First-principles data

* beta-CrO(OH) [#31]: r²SCAN+U formation energy per atom -1.92 eV per atom [measured: Cr2O3(H2O) (phase not stated): formation enthalpy = -360 kcal/mol (298 K)]
* Cs3Er2Br9 [#167]: r²SCAN+rVV10 (remark: 4f levels left out) energy above the convex hull 0.0 meV atom⁻¹, density 4.85 g/cm³